W(110) with 0.9 F/nm² on the terrace, etch step *WO + *F → WOF(g) (the W is an adatom, and takes F from the terrace), 1.13 nm² surface cell
functional: r²SCAN+rVV10
remark: not checked against measurements; the open-shell product is less sure
negative of the adsorption energy of the gaseous product in its most stable adsorbed form found: 6.48 eV

tellurium diffusion along the CSL heterointerface of Rh(111) and Al-terminated α-phase Al2O3(0001), lattices matched 3:1 by surface cells, in-plane rotation 30°, Al2O3 lattice strained to fit by -2.2% and -2.2%
functional: DFT-PBEsol
remark: the same calculation in r2SCAN missed its lab check; an idealized interface; the cell's two interfaces act on each other across the thin layer
vacancy-mediated migration barrier of substitutional Te on Rh sites along [-101], as an Te–vacancy pair: 2.10 eV
vacancy-mediated migration barrier of substitutional Te on Rh sites along [1-21], as an Te–vacancy pair: 2.10 eV

titanium disilicide [Cmcm], cobalt diffusing by the vacancy mechanism, substituting for Ti, with an Ti vacancy partner, cell setting a < c < b
functional: optB86b-vdW on r²SCAN geometries
remark: the same calculation in r2SCAN missed its lab check; an upper bound; a lower path may be missing
diffusion activation energy at constant vacancy concentration: 3.70 eV

rutile (titanium(IV) oxide), titanium-site platinum (PtTi), μ_tot(q = +1) = 1 μB, μ_tot(q = 0) = 0 μB
functional: HISS
remark: depends on the cell's size; such values missed their lab check
luminescence band width at 0 K for capture of an electron by the defect with charge +1: 0.53 eV

Y2Si2O7 in non-crystalline form, one He atom
functional: PBE0-D3(BJ) on r²SCAN+rVV10 geometries
remark: not checked against measurements; a learned potential made the glass
insertion energy at the most favorable site (from the gas phase, negative when bound, median across 5 cells): 0.04 eV

amorphous HfO2 on monolayer MoS2, O vacancy (charge +2; 3.1 Å into the amorphous HfO2 from the interface; nearest its centre are Hf at 2.1 Å, Hf at 2.2 Å and O at 2.2 Å) in a stack
functional: PBEsol on HSE06+D3(BJ) geometries
remark: atoms' shifts narrowly missed their lab check; one small model of the interface
defect-induced O 1s BE shift without final-state effects (one atom 3.3 Å from the defect center, higher signed value of the 2 site types there): 0.42 eV
initial-state shift in the 1s binding energy of one oxygen atom caused by the defect centered 3.4 Å away: 0.42 eV
initial-state shift in the 4f binding energy of one hafnium atom caused by the defect centered 3.5 Å away: 0.38 eV
initial-state shift in the 1s binding energy of one oxygen atom caused by the defect centered 3.6 Å away: 0.24 eV

MFM capacitor at V = 0 (film: Pca21 Hf0.5Zr0.5O2 (001), both electrodes: TiN (111) with Ti termination), 8 cation planes thick, ordered alloy, rock-salt TiN strained to fit the film, abrupt single-domain model, polarization counted from cubic fluorite, polarized from bottom to top, with one added H atom in the bottom electrode, one per 79 Å², neutral cell
functional: RPBE on r²SCAN+rVV10 geometries
remark: not checked against measurements; the film became distorted at an interface
uncorrected formation energy of the extra H referenced to H2 at 0 K: 2.10 eV

elemental ruthenium [P63/mmc], ordered alloy with Nb substituting for 1 of 16 Ru atoms, electrically neutral P-6m2 cell of Ru15Nb, tensile test along [0001], fully relaxed apart from the imposed strain
functional: DFT-r2SCAN
transverse strain perpendicular to the loading direction and to [2-1-10] at 11.1% tensile strain: -2.0 %
transverse strain perpendicular to the loading direction and to [2-1-10] at 12.5% tensile strain: -2.3 %
transverse strain perpendicular to the loading direction and to [2-1-10] at 15% tensile strain: -2.8 %